Calculated properties

At the HISS level, In on Si's site near the interface of amorphous SiO2 on amorphous InGaZnO4 (model 2) (5.7 Å into the amorphous SiO2 from interface 1, at a site bonded to 4 O) (remark: one site in one model; involves a charge at which the stack's own anions bond to each other; the same calculation in HSE06 missed its lab check) shows a transition level above valence band of amorphous InGaZnO4 (+1/0) of 0.36 eV. At the LAK on r²SCAN geometries level, a Ga atom (bonded to 4 O; 1.38 Å from the defect) at an O vacancy (charge +2; the missing O was bonded to 2 Ga and 1 Zn; nearest metals Ga at 1.4 Å, Zn at 2.2 Å, Ga at 2.5 Å, Zn at 2.7 Å and Zn at 2.8 Å) in amorphous In-Ga-Zn oxide (In:Ga:Zn = 2:1:3) (remark: such values missed their lab check; a learned potential made the glass; includes a lasting rearrangement of the glass) shows a quadrupole coupling C_Q of ⁷¹Ga of 9.9 MHz. According to optB88-vdW//rev-vdW-DF2, the surface step ZrF4* + AlI2* → AlFI2* + ZrF3* at the Al-terminated (110) facet of D0_23-type ZrAl3 (remark: the same calculation in rev-vdW-DF2 missed its lab check) has an activation barrier from the separately adsorbed reactants of 0.83 eV. According to ωB97M-V/C-PCM//B3LYP-D4, Zr–N bond scission in ZrF3-NHZr(OH)3 (oxidized Zr nitride surface cluster) by aqueous HF in the presence of H3O⁺ (via initial addition of the incoming ligand to the metal, 1 M etchant as a preformed complex, 3 added explicit waters) (remark: this method missed its lab check; the metal has fewer neighbors than in many solids, so may react far more easily than its film; the metal may hold too few waters; ωB97M-V's barriers on metals are below measured ones; forms with a further bridge, which can be much lower, were left out) has a Gibbs energy barrier at 25 °C (largest rise from the reactants or any minimum reached first) of 38.2 kJ/mol and a log10 of the Eyring rate per bond in s⁻¹ (25 °C, 1 mol/L of preassociated etchant) of 6.1. According to PBEsol ΔSCF on r²SCAN+rVV10 geometries, a Cl atom (in Cl3Ti; bonded to Ti; one of 3 alike) of the adsorbed product of the step TiCl4 → TiCl3* + Cl* on clean InP(110) (surface coverage 0.68 nm⁻²) (remark: not checked against measurements; the product may have lower forms) has a core-level Cl 2p3/2 binding-energy shift (relative to Cl bonded to Ti in gaseous TiCl4) of -1.67 eV. At the DFT-PBEsol level, the band of the O-H stretch of hydrogen-bonded OH bonded to Si (the higher in wavenumber of 2 such; one mode per cell) at the reacting site after the step Ge-O-H* + HfCl4 → Ge-O-HfCl3* + HCl (earlier: GeCl4 binds at O-H and loses Cl as HCl, then H2O replaces the grafted group's Cl with OH, releasing HCl (three times)) on α-cristobalite SiO2(101) surface with 4.9 single silanol groups per nm² (slab model with a cell area of 1.6 nm²) (remark: not checked against measurements; the product may have lower forms; rough, from few k-points) shows an infrared intensity (per cell, summed over both in-plane directions) of 510 km/mol. At the r²SCAN+rVV10//rev-vdW-DF2 level, TaF5/TaSi2(10-12) (Si termination, CH3 precoverage 6.5 nm⁻²) (periodic surface cell of 1.53 square nanometres) (remark: a rough estimate, and no saddle) shows an energy to press the molecule through the layer, relative to the gas of 0.23 eV. According to PBEsol on HSE06 geometries, a Co substitutional on Sn in tetragonal rutile SnO2 (charge +1, spin 1, about C2v symmetry, nucleus: Sn with 6 O at 2.05 to 2.11 Å, 3.7 Å from the atom with the most spin, mean of 4 alike) (remark: the ground state is unsure; another electronic state than HSE06's; not a gapped ground state in this method; the isotropic part lacks core polarization) has an isotropic ¹¹⁹Sn hyperfine coupling a of 9.95 MHz and an axial ¹¹⁹Sn hyperfine coupling b (A∥ = a + 2b) of -0.22 MHz. At the DFT-PBEsol level, the band of the C-C stretch of CH2 bonded to C and Si (mixed with the rock of CH3 bonded to C; the higher in wavenumber of 2 such; one mode per cell) at the reacting site after the step N-H* + Si(nPr)Cl3 → N-Si(nPr)Cl2* + HCl on β-Si3N4(0001) with 6.0 NH2/nm² and 6.0 NH/nm² (slab model with a cell area of 1.5 nm²) (remark: not checked against measurements; the product may have lower forms) shows an infrared intensity (per cell, field normal to the surface) of 0.2 km/mol. At the rev-vdW-DF2 level, the reaction Ti(CH3CH(CH3)O)3* → Ti(CH3CH(CH3)O)2* + CH3CH(CH3)O* on Si/Ti-terminated C54-TiSi2(131) (axes a < b < c) (remark: this method puts whole depositions too far uphill) shows a reaction energy (each species adsorbed separately) of 0.25 eV. At the DD-r²SCAN level, a B substitutional on C neighboring a Mg substitutional on Si in 4H-SiC (C k site and Si k site, total magnetization 2 μB at defect charge +1 and 1 μB at 0, relaxed to a metastable local minimum at charge 0) (remark: one charge is never the lowest (negative U); such values missed their lab check) shows a vertical emission energy if radiative (electron capture at charge +1) of 0.59 eV, a vertical photoionization energy (electron release from charge 0) of 1.34 eV, a vertical emission energy if radiative (hole capture at charge 0) of 2.16 eV and a vertical photoionization energy (hole release from charge +1) of 2.91 eV. According to DFT-r2SCAN, a Si dangling bond (backed by two Si and one Ge, a model of the Pb1 centre) near the interface of SiO2 on Si0.75Ge0.25(001) strained to Si (1.0 Å into the Si0.75Ge0.25 from interface 1, total charge 0, reaction: Si-H + NH3 → Si-NH2 + H2) (remark: one path at one site in one model; the bonds that change differ from those named; an end point may not be fully relaxed; not checked against measurements) has an energy of the initial state relative to the neutral passivated site alone and NH3 in the gas of -0.20 eV, an energy of the transition state relative to the neutral passivated site alone and NH3 in the gas of 1.69 eV and an energy of the final state relative to the neutral passivated site alone and NH3 in the gas of -0.03 eV. In the lab, W (Im-3m) shows a mean surface energy of 2.9 J/m² (crystal-vapor). According to DFT-PBEsol, the (533) surface plane of cubic W (Im-3m) (non-reconstructed, misoriented from the (211) plane) (remark: not checked against measurements) has a surface energy of 3.89 J/m2. At the rev-vdW-DF2 level, the decomposition of Si3H8* to SiH3SiH2* + SiH3* on CH2CHCH2-covered Ni/Si-terminated NiSi(111) at 1.7 CH2CHCH2/nm² (periodic surface cell of 1.16 square nanometres) (remark: not checked against measurements) shows a reaction energy (each species adsorbed separately) of -1.38 eV. At the rev-vdW-DF2 on r²SCAN+rVV10 geometries level, Sc single atom on pristine 1T-phase HfS2 monolayer, free-standing (remark: not checked against measurements; assumes that the spin changes freely) shows a barrier to pass through the sheet from where it lands of 2.97 eV. According to ωB97M-V/SMD//B3LYP-D4, the aqueous cleavage of the Si-O bond of SiF3-OAl(OH)3⁻ (a cluster model of a silicate of Al) by water (helped by H3PO4) (3 further explicit waters, etchant at 1 mol/L, associative path) (remark: this method missed its lab check; includes the metal's uptake of water; the metal may hold too few waters; forms with a further bridge, which can be much lower, were left out) has a Gibbs energy of the reactant complex relative to the separated reactants (25 °C) of -0.7 kJ/mol, a Gibbs energy of the first transition state relative to the separated reactants (Si-O forms and H transfer, 25 °C) of 24.1 kJ/mol, a Gibbs energy of the first intermediate relative to the separated reactants (adduct, 25 °C) of -4.7 kJ/mol, a Gibbs energy of the second transition state relative to the separated reactants (2 H transfers, 25 °C) of 4.9 kJ/mol, a Gibbs energy of the second intermediate relative to the separated reactants (adduct, 25 °C) of -1.6 kJ/mol and a Gibbs energy of the third transition state relative to the separated reactants (Si-O forms, 25 °C) of 25.2 kJ/mol. At the ωB97M-V//r²SCAN+rVV10 level, the reaction O-H* + GaMe2(OiPr) → O-GaMe(OiPr)* + CH4 (first ligand exchange) on hydroxylated (010) surface of β-Ga2O3 with terminal and bridging OH densities of 5.8 and 5.8 nm⁻², respectively (1.37 nm² simulation cell) (remark: not checked against measurements; other bonds change too) shows a reaction energy (from the separated reactants to the adsorbed products, before desorption) of -2.62 eV. According to RPBE//rev-vdW-DF2, the reaction Ru(cod)(CO)3* → Ru(cyclo[CCH2CH2CHCHCH2CH2CH])(CO)3* + H* on Ru(0001) precovered with 7.5 CO per nm² (1.59 nm² cell, cod: 1,5-cyclooctadiene) has an energy of the transition state relative to the gas-phase reactant of 1.82 eV and an energy of the transition state less that on the clean surface, both relative to the gas of 2.48 eV. At the LAK ΔSCF on r²SCAN geometries level, a Hf atom (bonded to 6 O at 1.98 to 2.69 Å and 1 F at 2.13 Å; bonded to the added F; 3.0 Å into the monoclinic HfO2(010) from the electrode's outer plane) at interstitial F (1.9 Å into the monoclinic HfO2(010) from the electrode's outer plane) in a stack of monoclinic HfO2(010) between platinum(111) electrodes (remark: atoms' shifts narrowly missed their lab check; one small model of the interface; the oxide's binding energies are probably too high) shows a difference of the Hf 4f binding energy from that of gaseous HfF4 (the solid's counted from the Fermi level, and the gas's from the vacuum level) of -8.89 eV. At the HSE06 on r²SCAN geometries level, an In atom (with a share of the trapped electrons; neighbours O at 2.12, 2.17, 2.25 and 2.30 Å; nearest metal In at 2.85 Å; 4.11 Å from the defect) at interstitial H (charge -1; as a hydroxyl; nearest metals Zn at 2.5 Å, In at 2.5 Å, Zn at 2.6 Å, In at 2.7 Å and Zn at 2.7 Å) in amorphous In-Zn oxide (In:Zn = 1:3) (remark: such values missed their lab check, which had only other elements; a learned potential made the glass; it may ionize in a larger cell; metals trap two of the electrons, and in HSE06 such forms are almost never as stable as charge +1; the sign means little, as η is near 1) shows a quadrupole coupling C_Q of ¹¹⁵In of 259 MHz and a field-gradient asymmetry η of 0.85. At the LAK ΔSCF on r²SCAN geometries level, an O atom (neighbours Ga at 1.85 Å (which has 4 O), In at 2.10 Å (4 O), In at 2.49 Å (6 O)) in amorphous In-Ga-Zn oxide (In:Ga:Zn = 4:1:1) (defect-free, quenched sample 7) (remark: not checked against measurements; a learned potential made the glass) shows a core-level O 1s binding-energy shift (relative to its element's mean in the defect-free film) of 0.17 eV. According to harmonic transition-state theory on r²SCAN+rVV10//rev-vdW-DF2, the elementary step Zn(C2H5)2* → Zn(C2H5)* + C2H5* on the Mo(110) surface precovered by acetylacetonate (2.3 per nm²) (1.75 nm² cell, acac: acetylacetonate) (remark: the same calculation in rev-vdW-DF2 missed its lab check on clean surfaces' barriers; it may split as it lands; the layer has a lower arrangement that the search missed; may be too fast, as any rise to the separated fragments isn't counted) has a log10 of the forward rate constant in s⁻¹ (200 °C) of 9.8, a log10 of the forward rate constant in s⁻¹ (300 °C) of 10.5 and a log10 of the forward rate constant in s⁻¹ (400 °C) of 10.9. At the HSE06-D3(BJ)//r²SCAN+rVV10 level, the reaction Y* + 3 F* + 3 CH4(g) → Y(CH3)3(g) + 3 HF(g) at the added Y atom (originally bonded to 6 F) on YF3(010) with a single YF3 unit added (in-plane supercell area: 1.66 nm2) (remark: r2SCAN+rVV10 missed its lab check on which materials etch) shows an overall reaction energy per atom removed of 11.29 eV. According to transition-state theory with Eckart tunneling on r²SCAN-D4//ωB97X-D3(BJ), the gas-phase protolysis Ru(MeCp)2 + N2H4 → Ru(NH2NH)(MeCp) + MeCpH (MeCpH: 1-methylcyclopentadiene) (remark: the same calculation in ωB97M-V missed its lab check on rates; part of the path wasn't followed, so the barrier may be higher) has a log10 of the rate constant in cm³ molecule⁻¹ s⁻¹ (100 °C, high-pressure limit) of -37.8, a log10 of the rate constant in cm³ molecule⁻¹ s⁻¹ (200 °C, high-pressure limit) of -32.8, a log10 of the rate constant in cm³ molecule⁻¹ s⁻¹ (300 °C, high-pressure limit) of -29.6 and a log10 of the rate constant in cm³ molecule⁻¹ s⁻¹ (400 °C, high-pressure limit) of -27.3.